Calculations on KAgCO3 in Ibca with DFT-r2SCAN yield an avg. on-site spring constant k of K of 47 N/m, an avg. on-site spring constant k of Ag of 131 N/m, an avg. on-site spring constant k of C of 857 N/m and an avg. on-site spring constant k of O of 382 N/m.

With DFT-r2SCAN, we obtain for LaNiBN in P4/nmm an avg. on-site spring constant k of La of 157 N/m, an avg. on-site spring constant k of Ni of 135 N/m, an avg. on-site spring constant k of B of 201 N/m and an avg. on-site spring constant k of N of 202 N/m.

Calculations on Ti3VC4 in Cmmm with DFT-r2SCAN yield an avg. on-site spring constant k of Ti of 288 N/m, an avg. on-site spring constant k of V of 192 N/m and an avg. on-site spring constant k of C of 256 N/m.

Calculations on Ga2SiS in I-42d with DFT-r2SCAN yield an avg. on-site spring constant k of Ga of 141 N/m, an avg. on-site spring constant k of Si of 206 N/m and an avg. on-site spring constant k of S of 120 N/m.